Calculated properties

According to r2SCAN + transition-state theory with r2SCAN vibrations, Al2 Cu1 in I4/mcm, #140 (0.2 atomic percent excess aluminum) (remark: this method missed its lab check on diffusion in compounds; a lower path may exist) has an E_a(Al, ∥ c, 300 °C) for net transport, non-tracer of 1.27 eV, a log₁₀ of the c-axis Al diffusivity for net mass transport (not the tracer diffusivity) in cm²/s at 100 °C of -21.8, a log₁₀ of the c-axis Al diffusivity for net mass transport (not the tracer diffusivity) in cm²/s at 300 °C of -15.9, a log₁₀ of the c-axis Al diffusivity for net mass transport (not the tracer diffusivity) in cm²/s at 400 °C of -14.2, a c-axis diffusion prefactor D_0 for net mass transport of Al (non-tracer) of 2e-05 cm²/s and an activation volume ΔV* of the net-transport diffusion coefficient of Al along c (not the tracer coefficient) of 0.34 atomic volumes. According to RPBE + transition-state theory with r2SCAN vibrations, Al1 Cu1 in C2/m, #12 (stoichiometric, monoclinic cell with β = 125°) (remark: the same calculation in r2SCAN missed its lab check on diffusion in compounds; leaves out a mechanism that could be faster; a lower path may exist) has an E_a of the net-transport (non-tracer) diffusivity of Al along a at 300 °C of 1.62 eV, a lg D of Al parallel to a at 100 °C, mass-transport diffusivity rather than tracer diffusivity, D in cm² s⁻¹ of -22.8, a lg D of Al parallel to a at 300 °C, mass-transport diffusivity rather than tracer diffusivity, D in cm² s⁻¹ of -15.1 and a lg D of Al parallel to a at 400 °C, mass-transport diffusivity rather than tracer diffusivity, D in cm² s⁻¹ of -13.0.